Compound, System, Functional, Remark, Result
"adsorbed Al(C2H5)3 splitting into adsorbed Al(C2H5)2 and adsorbed C2H5 on the Al-terminated (100) facet of RuAl, precovered with 7.4 CO nm⁻²", lateral cell area: 1.07 nm², harmonic transition-state theory on r2SCAN+rVV10//rev-vdW-DF2, "the same calculation in rev-vdW-DF2 missed its lab check on clean surfaces' barriers; the barrier may be too high, as the path starts above the reactants' lowest state; the surface itself rearranges; the layer rearranges into a higher form than its reference, and a lower one may exist; any barrier to entering the layer is left out; an earlier saddle may be higher; may be too fast, as any rise to the separated fragments isn't counted", "log10 of the reactive sticking probability at 300 °C, assuming no blocking by the layer -0.5"
reaction (Cp)* → cyclo[CCHCHCHCH]* + H* on Ir(211) precovered with 5.5 O per nm², lateral cell area: 1.09 nm², RPBE//rev-vdW-DF2, -, "activation energy from the adsorbed reactant 1.05 eV; reverse reaction barrier with respect to separately adsorbed products 0.70 eV; ΔΔE_TS (covered − clean, each vs. gas phase) 0.90 eV"